{"compound": "Hf_Si defect near the polar-face SiO2/4H-SiC interface", "system": "2.5 Å into the amorphous SiO2 from interface 2, the C face, (000-1), of 4H-SiC against SiO2, at a site bonded to 1 C + 3 O", "method": "hybrid DFT (HSE06)", "remark": "one site in one model; its rebonding leaves an atom further out short of a bond; this method missed its lab check", "isotropic C-13 hyperfine coupling of the atom with the most spin (charge state +1) [MHz]": 101.4}